1. Al at the Σ3 (112)[1-10] symmetric tilt grain boundary in fcc Rh, substituting for Rh 3.6 Å from the boundary plane, one solute atom per 0.71 nm²: DFT (r2SCAN) (remark: this method missed its lab check) E_seg vs. substitutional solute in bulk Rh (E_seg < 0: segregation favored) -0.02 eV